DyMnSi [Pnma] / r²SCAN / electric field gradient Vzz at Mn: 1.76 ×10²¹ V/m² / electric field gradient asymmetry η at the manganese nucleus: 0.94 / magnitude of the Mn quadrupole coupling constant: 14.1 MHz / highest nuclear quadrupole resonance frequency of manganese: 3.76 MHz / electric field gradient Vzz at Si: 1.88 ×10²¹ V/m² / electric field gradient asymmetry η at the silicon nucleus: 0.31
Na2SrMg(PO4)2 [P21/c] / r²SCAN / electric field gradient Vzz at Sr: 3.37 ×10²¹ V/m² / electric field gradient asymmetry η at the strontium nucleus: 0.97 / magnitude of the Sr quadrupole coupling constant: 24.9 MHz / highest nuclear quadrupole resonance frequency of strontium: 3.81 MHz
Ba4CrSn3O12 [Im-3m] / r²SCAN+U / electric field gradient Vzz at Ba: -3.30 ×10²¹ V/m² / electric field gradient asymmetry η at the barium nucleus: 0.28 / magnitude of the Ba quadrupole coupling constant: 18.8 MHz / highest nuclear quadrupole resonance frequency of barium: 9.55 MHz / electric field gradient Vzz at Cr: 8.71 ×10²¹ V/m² / electric field gradient asymmetry η at the chromium nucleus: 0.00
CaAu₆In [Pm-3] / r²SCAN / electric field gradient Vzz at Ca: 0.00 ×10²¹ V/m² / electric field gradient Vzz at In: 0.00 ×10²¹ V/m²
Sc₄Mg [I4/mmm] / r²SCAN / electric field gradient Vzz at Mg: -0.43 ×10²¹ V/m² / electric field gradient asymmetry η at the magnesium nucleus: 0.00 / magnitude of the Mg quadrupole coupling constant: 2.08 MHz / highest nuclear quadrupole resonance frequency of magnesium: 0.625 MHz
ThRh2B2C [I4/mmm] / r²SCAN / electric field gradient Vzz at Th: 3.17 ×10²¹ V/m² / electric field gradient asymmetry η at the thorium nucleus: 0.00 / magnitude of the Th quadrupole coupling constant: 239 MHz / highest nuclear quadrupole resonance frequency of thorium: 71.6 MHz / electric field gradient Vzz at Rh: 18.0 ×10²¹ V/m² / electric field gradient asymmetry η at the rhodium nucleus: 0.00
ordered TlIn₀.₅Al₀.₅F₃ [R-3] / r²SCAN / electric field gradient Vzz at Al: -0.114 ×10²¹ V/m² / electric field gradient asymmetry η at the aluminum nucleus: 0.00 / magnitude of the Al quadrupole coupling constant: 0.405 MHz / highest nuclear quadrupole resonance frequency of aluminum: 0.121 MHz / electric field gradient Vzz at F: 5.82 ×10²¹ V/m² / electric field gradient asymmetry η at the fluorine nucleus: 0.10
MgNbPd₂ [P4/mmm] / r²SCAN / electric field gradient Vzz at Mg: 0.05 ×10²¹ V/m² / electric field gradient asymmetry η at the magnesium nucleus: 0.00 / magnitude of the Mg quadrupole coupling constant: 0.261 MHz / highest nuclear quadrupole resonance frequency of magnesium: 0.078 MHz / electric field gradient Vzz at Nb: -0.18 ×10²¹ V/m² / electric field gradient asymmetry η at the niobium nucleus: 0.00
V₃O₆(AsO₄) [P-4m2] / r²SCAN+rVV10 / electric field gradient Vzz at As: 4.91 ×10²¹ V/m² / electric field gradient asymmetry η at the arsenic nucleus: 0.00 / magnitude of the As quadrupole coupling constant: 36.9 MHz / highest nuclear quadrupole resonance frequency of arsenic: 18.4 MHz
Ba₂SrZr₂O₇ [I4/mmm] / r²SCAN / electric field gradient Vzz at Ba: -7.53 ×10²¹ V/m² / electric field gradient asymmetry η at the barium nucleus: 0.00 / magnitude of the Ba quadrupole coupling constant: 43.0 MHz / highest nuclear quadrupole resonance frequency of barium: 21.5 MHz / electric field gradient Vzz at Sr: 0.60 ×10²¹ V/m² / electric field gradient asymmetry η at the strontium nucleus: 0.00
KMgRuCl₆ [P312] / r²SCAN+rVV10 / electric field gradient Vzz at Cl: 14.1 ×10²¹ V/m² / electric field gradient asymmetry η at the chlorine nucleus: 0.62 / magnitude of the Cl quadrupole coupling constant: 27.9 MHz / highest nuclear quadrupole resonance frequency of chlorine: 14.9 MHz
FrTaTeO₆ [P312] / r²SCAN / electric field gradient Vzz at Te: -0.36 ×10²¹ V/m² / electric field gradient asymmetry η at the tellurium nucleus: 0.00 / electric field gradient Vzz at O: 9.39 ×10²¹ V/m² / electric field gradient asymmetry η at the oxygen nucleus: 0.14 / magnitude of the O quadrupole coupling constant: 5.81 MHz / highest nuclear quadrupole resonance frequency of oxygen: 1.74 MHz
K₂HBr [Pnma] / r²SCAN+rVV10 / electric field gradient Vzz at H: -0.028 ×10²¹ V/m² / electric field gradient asymmetry η at the hydrogen nucleus: 0.96 / magnitude of the H quadrupole coupling constant: 0.0020 MHz / highest nuclear quadrupole resonance frequency of hydrogen: 0.0019 MHz / electric field gradient Vzz at Br: 0.56 ×10²¹ V/m² / electric field gradient asymmetry η at the bromine nucleus: 0.76
ordered Ga₀.₈Al₀.₂Sb [R3m] / r²SCAN+rVV10 / electric field gradient Vzz at Al: 0.071 ×10²¹ V/m² / electric field gradient asymmetry η at the aluminum nucleus: 0.00 / magnitude of the Al quadrupole coupling constant: 0.252 MHz / highest nuclear quadrupole resonance frequency of aluminum: 0.076 MHz
NaCaCeCl₆ [P-31c] / r²SCAN+U / electric field gradient Vzz at Na: 0.115 ×10²¹ V/m² / electric field gradient asymmetry η at the sodium nucleus: 0.00 / magnitude of the Na quadrupole coupling constant: 0.290 MHz / highest nuclear quadrupole resonance frequency of sodium: 0.145 MHz / electric field gradient Vzz at Ca: 0.64 ×10²¹ V/m² / electric field gradient asymmetry η at the calcium nucleus: 0.00
Gd₅Si₃C [P6₃/mcm] / r²SCAN / electric field gradient Vzz at Si: 5.69 ×10²¹ V/m² / electric field gradient asymmetry η at the silicon nucleus: 0.19 / electric field gradient Vzz at C: -0.98 ×10²¹ V/m² / electric field gradient asymmetry η at the carbon nucleus: 0.07